Calculated properties

## Sc2Ru2Al [Immm], +1.6% biaxial strain in the (001) plane, other dimensions held
OFR2 results
DOS within ~0.2 eV of E$_F$: 0.659 states/eV per atom

## B11 TiAg [P4/nmm], +2.4% uniaxial strain along [110], other dimensions held
r2SCAN results
DOS within ~0.2 eV of E$_F$: 0.388 states/eV per atom
average v$_F$: 4.500 10⁵ m/s
total energy per atom referenced to zero strain: 4.442 meV/atom
longitudinal stress in uniaxial tension (+) or compression (−): 3.420 GPa

## CaRhP [P6$_3$/mmc, #194], using the CaAuP cell parameters
LDA results
DOS within ~0.2 eV of E$_F$: 0.716 states/eV per atom
maximum local spin moment: 0.000 μB

## TiV$_4$Mo$_3$ [P4/mmm, #123]
PBEsol results
DOS within ~0.2 eV of E$_F$: 1.285 states/eV per atom
G$_H$: 25.26 GPa
VRH Young's modulus: 72.90 GPa
elastic stiffness coefficient c$_{11}$: 267.7 GPa
elastic stiffness coefficient c$_{12}$: 221.5 GPa
elastic stiffness coefficient c$_{13}$: 157.2 GPa

## ScZrRhCu [F$\bar{4}$3m, #216], external pressure of 6 GPa
r2SCAN+D3(BJ)-ATM results
DOS within ~0.2 eV of E$_F$: 0.664 states/eV per atom
average v$_F$: 4.333 10⁵ m/s

## NbMoGe$_2$Si$_2$ [Amm2, #38]
PBEsol results
DOS within ~0.2 eV of E$_F$: 0.303 states/eV per atom
G$_H$: 145.9 GPa
VRH Young's modulus: 345.7 GPa
Hill-averaged Poisson ratio: 0.185
speed of sound (longitudinal, polycrystalline): 7.146 km/s
speed of sound (shear waves, polycrystal): 4.443 km/s

## TaW$_3$ [P2/m, #10]
HSE03+SOC results
DOS within ~0.2 eV of E$_F$: 0.265 states/eV per atom
average v$_F$: 7.891 10⁵ m/s

## Zr$_2$MoAu [Fm$\bar{3}$m, #225], (001) plane strained biaxially by +3%
LDA results
DOS within ~0.2 eV of E$_F$: 0.809 states/eV per atom
average v$_F$: 3.870 10⁵ m/s
total energy per atom referenced to zero strain: 17.49 meV/atom
mean biaxial stress (tension positive): 5.543 GPa

## HfNb$_2$Si$_2$C$_5$ [P3m1, #156]
r2SCAN results
DOS within ~0.2 eV of E$_F$: 0.331 states/eV per atom

## Pd$_3$B [P6$_3$22, #182]
OFR2 results
DOS within ~0.2 eV of E$_F$: 0.343 states/eV per atom

## V$_5$Pd [Cmmm, #65], under uniaxial strain of -2.25% in the [001] direction
HSE06 results
DOS within ~0.2 eV of E$_F$: 0.594 states/eV per atom

## Si$_2$CGe [Pmn2$_1$, #31], under uniaxial strain of +1.2% in the [010] direction
PBEsol results
DOS within ~0.2 eV of E$_F$: 0.181 states/eV per atom
total energy per atom referenced to zero strain: 1.192 meV/atom
longitudinal stress in uniaxial tension (+) or compression (−): 1.550 GPa

## SrTiPt$_2$Ga [I$\bar{4}$m2, #119], (001) plane strained biaxially by -1%
PBEsol results
DOS within ~0.2 eV of E$_F$: 0.971 states/eV per atom
total energy per atom referenced to zero strain: 1.419 meV/atom
mean biaxial stress (tension positive): -1.288 GPa

## VW [P2$_1$/m, #11]
SOGGA11 results
DOS within ~0.2 eV of E$_F$: 1.003 states/eV per atom
average v$_F$: 3.878 10⁵ m/s
relative energy vs. the Cmmm polymorph: -2.85 meV/atom

## Sc$_4$IrAu [P4/mmm, #123]
r2SCAN results
DOS within ~0.2 eV of E$_F$: 1.333 states/eV per atom

## La$_2$AsTe [R3m, #160]
r2SCAN+SOC results
DOS within ~0.2 eV of E$_F$: 0.653 states/eV per atom
average v$_F$: 3.111 10⁵ m/s

## ordered Mo$_{0.625}$W$_{0.375}$ [P4/mmm, #123]
r2SCAN+SOC results
DOS within ~0.2 eV of E$_F$: 0.458 states/eV per atom

## Ba2MgSbO6 [Fm-3m]
r2SCAN results
DOS within ~0.2 eV of E$_F$: 0.768 states/eV per atom

## antiperovskite La3InO [Pm-3m], at 1.5 GPa
WC results
DOS within ~0.2 eV of E$_F$: 0.630 states/eV per atom

## LaCu$_2$GeSi [I4mm, #107]
LDA results
DOS within ~0.2 eV of E$_F$: 0.265 states/eV per atom

## WHfSi2 [Imm2]
vdW-DF-cx results
DOS within ~0.2 eV of E$_F$: 0.401 states/eV per atom
average v$_F$: 4.792 10⁵ m/s

## Hg$_2$BC$_2$ [I4/mmm, #139]
PBEsol results
DOS within ~0.2 eV of E$_F$: 0.243 states/eV per atom
elastic stiffness coefficient c$_{11}$: 178.7 GPa
elastic stiffness coefficient c$_{12}$: 112.2 GPa
elastic stiffness coefficient c$_{13}$: 58.08 GPa
elastic stiffness coefficient c$_{33}$: 165.3 GPa
elastic stiffness coefficient c$_{44}$: 24.09 GPa

## ordered PbGe$_{0.5}$Sn$_{0.5}$ [P$\bar{4}$m2, #115]
PBEsol results
DOS within ~0.2 eV of E$_F$: 0.203 states/eV per atom
average v$_F$: 6.899 10⁵ m/s
G$_H$: 16.01 GPa
VRH Young's modulus: 42.10 GPa
elastic stiffness coefficient c$_{11}$: 62.36 GPa
elastic stiffness coefficient c$_{12}$: 20.67 GPa

## purple plague (AuAl$_2$) [Fm$\bar{3}$m, #225]
PBEsol results
DOS within ~0.2 eV of E$_F$: 0.305 states/eV per atom
average v$_F$: 10.91 10⁵ m/s